First-principles data

## NO/a-SiO2 (dried surface, strained exposed Si, 1.4 free OH nm⁻²), coverage 0.69 × 10¹⁴ cm⁻², molecular state
ωB97M-V//r²SCAN+rVV10 results
remark: the same calculation in r2SCAN+rVV10 missed its lab check; one small patch, and a learned potential made the glass; the surface is metastable, as it has a lower form
adsorption energy E_ads (negative = exothermic): -0.24 eV

## HBr adsorbed on Si(100)-(2×1), with one NH2 and one H on each dimer, and every NH2 on the same side of the row, coverage 0.85 per nm², intact
RPBE-D3//r²SCAN+rVV10 results
remark: not checked against measurements; at best metastable, as a reacted form is lower in r2SCAN+rVV10
adsorption energy E_ads (negative = exothermic): -0.27 eV

## HNEtMe adsorbed on hydroxylated α-Al2O3(0001), with 15.3 bridging OH per nm², coverage 0.73 × 10¹⁴ cm⁻², molecular state
rev-vdW-DF2//r²SCAN+rVV10 results
remark: not checked against measurements
adsorption energy E_ads (negative = exothermic): -0.64 eV